DFT-HSE06 gives TlLaTiO4 [P4/nmm] a magnetic moment per atom of 0.00 μB/atom.
DFT-HSE06 predicts that beryllium carbonate [Pma2] has a computed band gap of 7.87 eV.
DFT-HSE06 predicts that HgCdTe2 [I-42d] has a computed band gap of 0.75 eV.
DFT-PBEsol predicts that LiGeIrO4 [Imma] has a magnetic moment per atom of 0.00 μB/atom.
DFT-HSE06 predicts that LiAgZn2F6 [Immm] has a computed band gap of 3.78 eV.
r2SCAN+rVV10 predicts that Dy3B8S11Cl3 [P21/m] has a V/N of 20.3 Å3/atom.
DFT-r2SCAN predicts that Li4Pt5O12 [P2/m] has a V/N of 10.9 Å3/atom.
DFT-PBE predicts that NaVN2 [Pna2_1] has a magnetic moment per atom of 0.00 μB/atom.
DFT-r2SCAN gives La2Rh2Pb [P4/mbm] a ΔHf of -0.78 eV atom⁻¹.
DFT-PBE gives U9Ge2C8 [I4/mmm] a V/N of 15.9 Å3/atom.
DFT-r2SCAN gives actinium(III) chloride [P6_3/m] a magnetic moment per atom of 0.00 μB/atom.
G0W0@r2SCAN gives Cd2AuScTe4 [R-3m] (start: r²SCAN) a smallest direct quasiparticle gap from G0W0 on top of r2SCAN of 2.19 eV and an energy difference between the lowest direct and fundamental quasiparticle gaps (G₀W₀, r²SCAN starting point) of 0.14 eV.